In2SeTe in R3m, 2D sheet, 2 layers thick by r²SCAN+D3(BJ) (remark: doubtful) => CBM depth below vacuum 4.11 eV
rhombohedral perovskite AlBiO3, (11-20) face, film 5.4 angstroms in thickness by PBEsol => CBM depth below vacuum 2.10 eV
GaO4TlZn in R3m, (11-20) face, film 6.8 angstroms in thickness by PBE+D3(BJ) => CBM depth below vacuum 5.41 eV
Ga4AlAs5 in Cm, (010) surface, 4.1 Å film by PBE0@PBE => CBM depth below vacuum 3.10 eV
LiGaO2 in I41/amd, (001) surface, 8.5 Å film by HSE06 => CBM depth below vacuum 3.57 eV
diamond-cubic Ge in Fd-3m, (001) face, hydrogen-terminated film, 5.7 Å thick by PBEsol => CBM depth below vacuum 3.27 eV
alpha-cristobalite-like CO2 in P41212, (001) surface, 7.0 Å film by r2SCAN => CBM depth below vacuum 3.56 eV
ilmenite-type GeO3Zn in R-3, (11-20) face, film 5.0 angstroms in thickness by PBE => CBM depth below vacuum 5.14 eV
BiS3Sb, 2D sheet by LDA => CBM depth below vacuum 5.25 eV
CdS2Zn in P3m1, (11-20) face, film 7.9 angstroms in thickness by r2SCAN => CBM depth below vacuum 3.77 eV
NSc, (001)-oriented film, ~9 Å thick by TPSS => CBM depth below vacuum 3.34 eV
Cl3CsLi2 in Cmcm, (110) face, film 21.9 angstroms in thickness by MS2 => CBM depth below vacuum 1.08 eV
CuPt-ordered AlAs2Ga, (11-20) face, film 8.1 angstroms in thickness by HSE06@PBE => CBM depth below vacuum 3.78 eV
diamond cubic Si in Fd-3m, (001) face, hydrogen-terminated film, 5.4 Å thick by HSE06@PBE => CBM depth below vacuum 3.08 eV
alpha-SSn, (010) face, film 4.0 angstroms in thickness by PBE => CBM depth below vacuum 3.84 eV [experiment: SSn (Pnma): electron affinity 3.65 eV (single crystal, 300 K, XPS and IPES)]
AsBrCrCu in R3m, (11-20) face, film 3.7 angstroms in thickness by PBE => CBM depth below vacuum 5.08 eV